Task: estimate the r2SCAN with independent particles and HSE06's gap, where absorption reaches 1 per μm result for Mg₂AsI₆Br [P1̄, triclinic].
Answer: photon energy at α = 1 × 10⁴ cm⁻¹ 3.37 eV

Task: estimate the r2SCAN+rVV10 with independent particles and HSE06's gap, where absorption reaches 1 per μm result for Ga₂SnSe₃ (gallium tin selenide) [P3m1, trigonal] (remark: by direct transitions alone, 0.37 eV above the indirect gap).
Answer: photon energy at α = 1 × 10⁴ cm⁻¹ 1.85 eV

Q: What does r2SCAN+rVV10 with independent particles and HSE06's gap, where absorption reaches 1 per μm give for MgTeBr [P2/m, monoclinic] (remark: by direct transitions alone, 1.65 eV above the indirect gap)?
A: The photon energy at α = 1 × 10⁴ cm⁻¹ is 2.70 eV.

Q: What does r2SCAN with independent particles and HSE06's gap, where absorption reaches 1 per μm give for Hg₂Mo₂O₇ (mercury molybdenum oxide) [P1̄, triclinic]?
A: The photon energy at α = 1 × 10⁴ cm⁻¹ is 3.25 eV.

Task: estimate the r2SCAN+U with independent particles and r2SCAN+U's gap, where absorption reaches 1 per μm result for AlCr₃RhO₁₂ (aluminum chromium rhodium oxide) [R3̄, rhombohedral].
Answer: photon energy at α = 1 × 10⁴ cm⁻¹ 1.25 eV

Q: What does r2SCAN with independent particles and HSE06's gap, where absorption reaches 1 per μm give for Ga₂As₂H₂ICl [P3m1, trigonal]?
A: The photon energy at α = 1 × 10⁴ cm⁻¹ is 1.50 eV.

Task: estimate the r2SCAN with independent particles and G0W0's gap, where absorption reaches 1 per μm result for Ni₇O₈ (nickel oxide) [Fm3̄m, cubic] (gap: G0W0, wavelength: 589, thickness: 500).
Answer: photon energy at α = 1 × 10⁴ cm⁻¹ 2.09 eV

Q: What does r2SCAN+rVV10 with independent particles and HSE06's gap, where absorption reaches 1 per μm give for In4Te7Se3 [Pm] (gap: HSE06, wavelength: 1310, thickness: 500) (remark: by direct transitions alone, 0.21 eV above the indirect gap)?
A: The photon energy at α = 1 × 10⁴ cm⁻¹ is 1.89 eV.

Q: What does r2SCAN with independent particles and r2SCANh's gap, where absorption reaches 1 per μm give for Ca7(CN2)3F8 [C2/m] (gap: own, wavelength: 589, thickness: 500) (remark: by direct transitions alone, 0.74 eV above the indirect gap)?
A: The photon energy at α = 1 × 10⁴ cm⁻¹ is 5.66 eV.

Task: estimate the r2SCAN with independent particles and HSEsol's gap, where absorption reaches 1 per μm result for Ga₂Hg₃Cu₂S₂Cl₆ [P1̄, triclinic] (gap: own, wavelength: 1064, thickness: 500).
Answer: photon energy at α = 1 × 10⁴ cm⁻¹ 2.56 eV

Task: estimate the r2SCAN with independent particles and HSE06's gap, where absorption reaches 1 per μm result for CuAu-ordered Ga₂SbAs [P4̄m2, tetragonal].
Answer: photon energy at α = 1 × 10⁴ cm⁻¹ 0.89 eV

Q: What does r2SCAN+rVV10 with independent particles and HSE06's gap, where absorption reaches 1 per μm give for CsCdAs [P63/mmc]?
A: The photon energy at α = 1 × 10⁴ cm⁻¹ is 0.56 eV.

Q: What does r2SCAN+rVV10 with independent particles and HSE06's gap, where absorption reaches 1 per μm give for MgP₃Te [P2₁, monoclinic]?
A: The photon energy at α = 1 × 10⁴ cm⁻¹ is 0.89 eV.

Task: estimate the an independent-particle absorption spectrum (r2SCAN, shifted to HSE06's gap) result for ZrYBaK₃Sb₄ [P1, triclinic].
Answer: photon energy at α = 1 × 10⁴ cm⁻¹ 1.35 eV, long-wavelength birefringence in the independent-particle approximation 0.393, variation of the optical absorption onset with polarisation 0.50 eV, independent-particle refractive index in the long-wavelength limit 2.70, high-frequency dielectric constant ε∞ in the independent-particle approximation 7.27 and theoretical maximum solar cell efficiency for a film 100 nm thick 21.9 %

Q: What does r2SCAN+U with independent particles and r2SCAN+U's gap, where absorption reaches 1 per μm give for FeVO₃ (iron vanadium oxide) [R3c, rhombohedral] (remark: by direct transitions alone, 0.22 eV above the indirect gap)?
A: The photon energy at α = 1 × 10⁴ cm⁻¹ is 1.31 eV.

Q: What does r2SCAN with independent particles and HSE06's gap, where absorption reaches 1 per μm give for Rb₃MgTiBr₉ (rubidium magnesium titanium bromide) [P6₃22, hexagonal]?
A: The photon energy at α = 1 × 10⁴ cm⁻¹ is 2.92 eV.

Task: estimate the r2SCAN+rVV10 with independent particles and HSE06's gap, where absorption reaches 1 per μm result for Zn₇Al₂Br₄O₁₄H₁₄Cl₂F₄ [P1̄, triclinic].
Answer: photon energy at α = 1 × 10⁴ cm⁻¹ 3.04 eV

Task: estimate the r2SCAN with independent particles and HSE06's gap, where absorption reaches 1 per μm result for NaIn₂GaSe₃ (sodium indium gallium selenide) [Pnnm, orthorhombic] (remark: by direct transitions alone, 0.07 eV above the indirect gap).
Answer: photon energy at α = 1 × 10⁴ cm⁻¹ 1.44 eV

Task: estimate the r2SCAN with independent particles and HSE06's gap, where absorption reaches 1 per μm result for MoO₂Cl₂ [Cmc2₁, orthorhombic].
Answer: photon energy at α = 1 × 10⁴ cm⁻¹ 3.54 eV

Task: estimate the r2SCAN with independent particles and HSE06's gap, where absorption reaches 1 per μm result for K₂Se₅ (potassium selenide) [C2/m, monoclinic] (gap: HSE06, wavelength: 589, thickness: 100) (remark: 0.32 eV above the gap).
Answer: photon energy at α = 1 × 10⁴ cm⁻¹ 1.38 eV

Task: estimate the r2SCAN with independent particles and HSE06's gap, where absorption reaches 1 per μm result for orthorhombic perovskite HfCaO₃.
Answer: photon energy at α = 1 × 10⁴ cm⁻¹ 6.28 eV

Q: What does r2SCAN with independent particles and HSE06's gap, where absorption reaches 1 per μm give for Ba3Lu4O9 [R32]?
A: The photon energy at α = 1 × 10⁴ cm⁻¹ is 4.79 eV.

Q: What does an independent-particle absorption spectrum (r2SCAN+rVV10, shifted to HSE06's gap) give for Tl₄BaTe₇ (thallium barium telluride) [C2, monoclinic]?
A: The photon energy at α = 1 × 10⁴ cm⁻¹ is 0.59 eV, the long-wavelength birefringence in the independent-particle approximation is 1.634, the variation of the optical absorption onset with polarisation is 0.19 eV, the independent-particle refractive index in the long-wavelength limit is 4.68, the high-frequency dielectric constant ε∞ in the independent-particle approximation is 21.95 and the theoretical maximum solar cell efficiency for a film 50 nm thick is 8.8 %.

Q: What does r2SCAN+U with independent particles and r2SCAN+U's gap, where absorption reaches 1 per μm give for KCuFe2O4 [P-6m2] (remark: by direct transitions alone, 0.05 eV above the indirect gap)?
A: The photon energy at α = 1 × 10⁴ cm⁻¹ is 1.03 eV.